a vacancy of O at the 180° domain wall on (010) in polar orthorhombic (Pca21) HfO2, with the tetragonal pattern reversed and the polar layers in register, which is locally Pbca, at -2% biaxial strain across the polar axis, charge +2, defect at (0.25, 0.75, 0.25) of the non-polar parent's cell, 3-fold O site, one defect per 52 Å² of wall, wall moving with oxygen crossing the cation plane by HSE06 on r2SCAN+rVV10 geometries (remark: not checked against measurements) => DW migration barrier, defect-free, same wall area 0.831 eV